The dilute limit of Zn doping in tetragonal ZrTa2N in P4/nmm was studied in r²SCAN, where its E_sol(Zn) equals 0.55 eV, its enthalpy of dissolution per Zn atom at saturation equals 0.90 eV and its ΔV per Zn atom equals -3.6 Å³.
A dilute Zn solute in Ti8N5 in P-4m2 was studied in r²SCAN, where its E_sol(Zn) equals 1.77 eV, its enthalpy of dissolution per Zn atom at saturation equals 2.11 eV and its ΔV per Zn atom equals -0.2 Å³.
Within r²SCAN, a dilute Zn solute in Ta3B2 in P4/mbm is found to have an E_sol(Zn) of 0.95 eV, an enthalpy of dissolution per Zn atom at saturation of 1.25 eV and a ΔV per Zn atom of 9.0 Å³.